Calculated properties

When HfTiO4 in R-3m is calculated with LAK, the electron effective mass is 1.25 m_0. When Ca8ZnCdO10 in R-3m is calculated with PBE, the electron effective mass is 0.85 m_0.